First-principles data

Within PBE, wurtzite InSb (-1% biaxial strain in the (10-10) plane) is found to have a total energy per atom referenced to zero strain of 1.618 meV atom⁻¹ and a ⟨σ∥⟩ (tension positive) of -0.735 GPa.
Within PBEsol, monoclinic CoNi3GeSi3 in Pm, monoclinic (-1% biaxial strain in the (001) plane) is found to have a total energy per atom referenced to zero strain of 2.395 meV atom⁻¹ and a ⟨σ∥⟩ (tension positive) of -3.176 GPa.